Computed values

Task: estimate the r2SCAN+rVV10 result for the 2×1-reconstructed Si0.5Ge0.5(100) surface, one H per dimer atom, after 1.6 H per square nanometre are replaced by I (1.23 nm² cell) (remark: from a provisional projection; one random arrangement of the alloy).
Answer: mean I-Ge ICOHP (added I bonded to 1 Ge) -4.89 eV and mean I-Ge bond order ICOBI (added I bonded to 1 Ge) 0.91

Q: What does r2SCAN+rVV10 give for Ge(111):H (one H per top Ge atom) after 2.4 nm⁻² of the H is displaced by I (1.25 nm² cell) (remark: from a provisional projection)?
A: The mean I-Ge ICOHP (added I bonded to 1 Ge) is -4.77 eV and the mean I-Ge bond order ICOBI (added I bonded to 1 Ge) is 0.91.